DFT results

Calculations on CsNi25Sn5Te10 (space group P4/m) with r2SCAN+rVV10 yield a magnetic moment of 0.00 μB/atom.
Calculations on Pt8BeSr7F48 (space group R-3) with r2SCAN0 yield a magnetic moment of 0.00 μB/atom.